{"compound": "orthorhombic W3Pt6CoCu2", "space_group": "Cmmm, orthorhombic", "method": "optB88-vdW", "calculated bandgap [eV]": 0.00}
{"compound": "tetragonal MnAlSi", "space_group": "I4mm, tetragonal", "method": "BEEF-vdW", "stiffness matrix element C33 [GPa]": 287.0, "stiffness matrix element C44 [GPa]": 187.8, "Poisson's ratio (Hill)": 0.184, "vL (polycrystal) [km/s]": 8.470, "vt (polycrystal) [km/s]": 5.273, "Debye temperature derived from elastic moduli [K]": 752.4}